Computed values

When MoO(SO₄) (space group P1̄) is calculated with r2SCAN+U, the band gap pressure coefficient is -30.4 meV/GPa, the computed bandgap volume deformation potential αV is 1.39 eV, the computed change in the smallest direct energy gap per unit volumetric strain is 1.39 eV, the volume scaling exponent of the magnetic moment is 0.00 and the incompressibility K is 45.6 GPa.
We ran r²SCAN on Sr3Pd4Sn4 (space group C2/m) and found that its intensity reflection coefficient at 450 nm is 46 %, its intensity reflection coefficient at 550 nm is 52 %, its intensity reflection coefficient at 633 nm is 58 % and its intensity reflection coefficient at 650 nm is 58 %.
We ran r²SCAN on potassium fluotantalate (space group Pnma) and found that its me* (DOS) is 17 mₑ, its effective conduction band density of states (300 K) is 1.7e+21 cm⁻³, its energy of the next conduction band above the lowest one is 0.00 eV, its valence-band hole effective mass is 28 mₑ, its hole density-of-states effective mass is 17 mₑ and its effective valence band density of states (300 K) is 1.7e+21 cm⁻³.
When HfNb₅C₆ (space group C2/m) is calculated with r²SCAN, the ρλ along the worst axis is 11.5 ×10⁻¹⁶ Ω m².
We ran r2SCAN+rVV10 on EuAtCl (space group Pnma) and found that its width of the fully spin-polarized energy window below the VBM is 2.24 eV and its spin splitting between the conduction band edges is 0.44 eV.
When Pt₉GaAl₂ (space group P4/mmm) is calculated with r²SCAN, the gallium electric field gradient (Vzz) is 0.65 ×10²¹ V/m², the quadrupole asymmetry parameter for gallium is 0.00, the unsigned quadrupole coupling constant (QCC) of Ga is 2.68 MHz, the highest NQR transition frequency for Ga is 1.34 MHz, the aluminum electric field gradient (Vzz) is -0.10 ×10²¹ V/m² and the quadrupole asymmetry parameter for aluminum is 0.00.
We ran r²SCAN on Dy₃Pt₂Ga₉ (space group Immm) and found that its electron occupation of the 4p subshell per gallium atom is 2.2 and its mean energy of the filled gallium 4p states measured from the Fermi level is -3.73 eV.
We ran r²SCAN on Ti₂Rh₅Ir (space group Pbam) and found that its real part of the dielectric function at 633 nm is 3.4 and its imaginary relative permittivity (2nk) at 633 nm is 45.
When BaAuAlGe₂ (space group I4mm) is calculated with r²SCAN, the partial DOS of Ba 5d states at EF per eV and Ba atom is 0.24, the partial DOS of Au 5d states at EF per eV and Au atom is 0.097, the partial DOS of Al 3p states at EF per eV and Al atom is 0.22, the partial DOS of Ge 4s states at EF per eV and Ge atom is 0.045 and the partial DOS of Ge 4p states at EF per eV and Ge atom is 0.36.
We ran r2SCAN+U on Rb₂UI₄Cl₂ (space group C2/m) and found that its μ_0M_s is 0.063 T.
We ran r²SCAN on Sc5As4S (space group Immm) and found that its small-sphere absorption in water over the 400–700 nm range is 12 μm²/μm³ and its small-sphere absorption in water over the 700–1350 nm range is 5.7 μm²/μm³.
When LaScNi2Al4 (space group Amm2) is calculated with r²SCAN, the partial DOS of La 5d states at EF per eV and La atom is 1.06, the partial DOS of La 4f states at EF per eV and La atom is 0.066, the partial DOS of Sc 3d states at EF per eV and Sc atom is 0.96, the partial DOS of Ni 3d states at EF per eV and Ni atom is 0.29 and the partial DOS of Al 3p states at EF per eV and Al atom is 0.42.
When Cu₃Au₆Zn₂ (space group P1̄) is calculated with r²SCAN, the Cu–Zn nearest-neighbor distance is 2.60 Å, the Cu–Au nearest-neighbor distance is 2.64 Å and the Au–Zn nearest-neighbor distance is 2.68 Å.
When C₅H₈N₂ (space group P2₁/c) is calculated with r2SCAN+rVV10, the C46 is -1.1 GPa.
We ran r2SCAN+U on cobalt dititanate (space group C2/c) and found that its effective mass of electrons at an angle of 9° to the crystallographic c axis is 1.9 mₑ, its electron eff. mass (9° off the (100) normal) is 8.5 mₑ and its me*[010] is 19 mₑ.
We ran r²SCAN on AgBiO₂ (space group P6₃/mmc) and found that its bulk modulus B is 99 GPa.
We ran r²SCAN on MnNiIr₂ (space group I4/mmm) and found that its wavelength of the dip in reflectivity is 490 nm and its reflectivity at the dip wavelength is 63 %.
When Ba₂VN₃ (space group Cmce) is calculated with r²SCAN, the C44 is 24.0 GPa, the C55 is 41.9 GPa and the C66 is 16.6 GPa.
When Cs₂US₂Cl₄ (space group C2/m) is calculated with r2SCAN+rVV10 shifted to the HSE06 gap, the RI at 589 nm (32° from the c axis) is 1.91, the refractive index at 589 nm for light polarized along b is 1.93 and the refractive index at 589 nm for light polarized at 33° to a is 2.27.
We ran r²SCAN on Hf₉In₂Ga (space group P4/mmm) and found that its E_form is -0.20 eV atom⁻¹.
We ran r2SCAN shifted to the HSE06 gap on LiCuMgS2 (space group Pccm) and found that its long-wavelength refractive index is 2.13, its clamped-ion dielectric permittivity ε(∞) is 4.52, its real part of the complex refractive index at 589 nm is 2.21, its optical birefringence (λ → ∞) is 0.032, its birefringence value (Δn) at λ = 589 nm is 0.035 and its Vd is 18.
When YMg₂S₃ (space group P3̄m1) is calculated with r²SCAN, the intensity reflection coefficient at 450 nm is 15 %, the intensity reflection coefficient at 550 nm is 9 %, the intensity reflection coefficient at 633 nm is 16 % and the intensity reflection coefficient at 650 nm is 15 %.
We ran r²SCAN on Y2HfPt9 (space group P4/mmm) and found that its interband imaginary permittivity ε″ at 0.5 eV is 16, its interband imaginary permittivity ε″ at 0.75 eV is 15, its interband imaginary permittivity ε″ at 1 eV is 13, its interband imaginary permittivity ε″ at 1.25 eV is 19, its interband imaginary permittivity ε″ at 1.5 eV is 15 and its interband imaginary permittivity ε″ at 2 eV is 30.
We ran r²SCAN on MgSn(AsO4)2 (space group C2/m) and found that its As–O nearest-neighbor distance is 1.63 Å, its Mg–O nearest-neighbor distance is 1.98 Å and its Sn–O nearest-neighbor distance is 2.02 Å.